First-principles data

orthorhombic CaYGe2 (space group #38) by r2SCAN meta-GGA => ρ 4.856 g/cm^3, avg. NN distance rNN 2.816 Å, a-axis lattice constant 3.942 Å, b lattice parameter 4.409 Å, unit-cell edge length c 10.79 Å, Ge-site bond length averaged over the 2 nearest neighbours 2.622 Å
orthorhombic ScLaSi2 (space group #38) by r2SCAN meta-GGA => ρ 4.447 g/cm^3, avg. NN distance rNN 2.711 Å, a-axis lattice constant 3.837 Å, b lattice parameter 4.283 Å, unit-cell edge length c 10.91 Å, Sc-site bond length averaged over the 7 nearest neighbours 3.003 Å
tetragonal LaRu2Al2 (space group #139) by r2SCAN meta-GGA => ρ 6.852 g/cm^3, avg. NN distance rNN 2.610 Å, a-axis lattice constant 4.509 Å, unit-cell edge length c 9.418 Å, Al-site bond length averaged over the 5 nearest neighbours 2.518 Å
tetragonal AuIn3As2Te2 (space group #115) by r2SCAN meta-GGA => ρ 6.354 g/cm^3, avg. NN distance rNN 2.686 Å, a-axis lattice constant 4.423 Å, unit-cell edge length c 12.64 Å, Au-site bond length averaged over the 4 nearest neighbours 2.723 Å